First-principles data

| formula | system | theory | remark | F 1s binding energy (referenced to the vacuum level of the adsorbate-free surface, calibrated to one measured line) [eV] |
|---|---|---|---|---|
| a-Al2O3 with OH coverage of 7.2 nm⁻² | F atom (bonded to C) of intact adsorbed CH2F2, areal coverage of 0.90 per square nanometer | PBEsol ΔSCF on r2SCAN+rVV10 geometries | its lab check passed, but had no case like this; one small patch, and a learned potential made the glass; the surface is metastable, as it has a lower form | 693.57 |
| fluorinated monoclinic HfO2(-111), with 18.3 F per nm² | surface F atom (bonded to Hf; 0.5 Å below the adsorbate-free surface's top heavy atom) beside reacted AlMe3 (split into CH3Al (on F) and C2H6 (with no bond to the surface)), coverage 0.76 per nm² | HSE06 ΔSCF on r2SCAN+rVV10 geometries | its lab check passed, but had no case like this; the surface is metastable, as it has a lower form; other products may be lower | 691.27 |